Computed values

Formula  Method  Remark  Result
tetragonal SnO (001) on tetragonal Li<sub>2</sub>CN<sub>2</sub> (101)  r2SCAN+rVV10  -  work of separation 0.219 J/m²; shortest distance across 3.12 Å; interface dipole 0.141 eV
two-layer ZrS<sub>3</sub>  r2SCAN+rVV10  this method failed a lab check: work of separation  work of separation 0.321 J/m²
cubic NiAl (110) on hexagonal ScB<sub>2</sub> (10-11)  r2SCAN+rVV10  -  work of separation 2.92 J/m²; shortest distance across 2.10 Å; contact potential 0.933 eV
cubic Nb<sub>3</sub>Ge (100) on cubic TaN (100)  r2SCAN+rVV10  -  work of separation 3.05 J/m²; shortest distance across 2.10 Å; contact potential 0.434 eV
cubic TiN (100) on tetragonal SmSF (001)  r2SCAN+rVV10  this method failed a lab check: work of separation  work of separation 0.701 J/m²
hexagonal NdGa<sub>2</sub> (0001) on tetragonal ZrSiS (001)  r2SCAN+rVV10  -  work of separation 2.06 J/m²; shortest distance across 2.87 Å; contact potential -1.24 eV
cubic Mo<sub>3</sub>Ge (111) on β-Zr<sub>2</sub>N<sub>2</sub>S (0001)  r2SCAN+rVV10  this method failed a lab check: work of separation  work of separation 2.71 J/m²
Fm-3m PbTe(110) on P42/nmc ZrO2(101), fit 3  r2SCAN+rVV10  -  work of separation 0.622 J/m²; shortest distance across 2.37 Å; interface dipole -0.131 eV
monoclinic Nb<sub>2</sub>O<sub>5</sub> (100) on tetragonal CdAs<sub>2</sub> (110)  r2SCAN+rVV10  -  work of separation 0.556 J/m²; shortest distance across 2.31 Å; interface dipole 0.311 eV
rhombohedral PdCoO<sub>2</sub> (01-12) on orthorhombic Nb<sub>2</sub>C (011)  r2SCAN+rVV10  -  work of separation 2.67 J/m²; shortest distance across 1.98 Å; contact potential 1.28 eV
Fddd TiSi2(001) on P4/mmm FePt(101)  r2SCAN+rVV10  -  work of separation 3.97 J/m²; shortest distance across 2.46 Å; contact potential -1.01 eV
orthorhombic SnS (100) on cubic ScNiSb (110)  r2SCAN+rVV10  -  work of separation 1.02 J/m²; shortest distance across 2.51 Å; interface dipole -0.187 eV
hexagonal C (0001) on triclinic Te<sub>3</sub>SeO<sub>8</sub> (001)  r2SCAN+rVV10  this method failed a lab check: work of separation  work of separation 0.261 J/m²
hexagonal Mg (10-11) on tetragonal Mo<sub>3</sub>B<sub>2</sub> (100), lattice match 2  r2SCAN+rVV10  -  work of separation 2.78 J/m²; shortest distance across 2.30 Å; contact potential -0.724 eV
fcc Pt (100) on tetragonal SrWO<sub>4</sub> (001)  r2SCAN+rVV10  this method failed a lab check: work of separation  work of separation 0.784 J/m²
cubic MgPd (110) on α-W (110), lattice match 2  r2SCAN+rVV10  -  work of separation 3.64 J/m²; shortest distance across 2.65 Å; contact potential -0.831 eV
cubic BaSe (100) on tetragonal BaSe<sub>3</sub> (001)  r2SCAN+rVV10  -  work of separation 0.355 J/m²; shortest distance across 2.59 Å; interface dipole -1.01 eV
cubic InAs (110) on cubic PbSe (110), lattice match 3  r2SCAN+rVV10  -  work of separation 0.537 J/m²; shortest distance across 2.43 Å; interface dipole 0.541 eV
tetragonal Sr<sub>2</sub>TiO<sub>4</sub> (110) on orthorhombic Ba<sub>2</sub>ZnSb<sub>2</sub> (010)  r2SCAN+rVV10  -  work of separation 0.761 J/m²; shortest distance across 2.52 Å; interface dipole 0.240 eV
orthorhombic CaTiO<sub>3</sub> (010) on tetragonal BaSrTi<sub>2</sub>O<sub>6</sub> (110) [perovskite (100)]  r2SCAN+rVV10  -  work of separation 2.79 J/m²; shortest distance across 1.91 Å; interface dipole -2.22 eV
NaCl-type NdS (100) on CsCl-type LiTl (110)  r2SCAN+rVV10  -  work of separation 0.859 J/m²; shortest distance across 2.51 Å; contact potential -1.23 eV
interface between CuZn (110) and TiO<sub>2</sub> (001) (anatase structure)  r2SCAN+rVV10  this method failed a lab check: a work of adhesion's change between two substrates  work of separation 0.860 J/m²; work of adhesion (at most twice the metal's surface energy) 0.865 J/m²; contact angle 118 degrees
cubic Sc<sub>4</sub>C<sub>3</sub> (100) on rhombohedral Ga<sub>2</sub>O<sub>3</sub> (01-12)  r2SCAN+rVV10  -  work of separation 2.88 J/m²; shortest distance across 1.94 Å; interface dipole -1.10 eV
Fm-3m BaO(100) on I41/amd BaCu2O2(001)  r2SCAN+rVV10  -  work of separation 1.61 J/m²; shortest distance across 1.88 Å; interface dipole -0.915 eV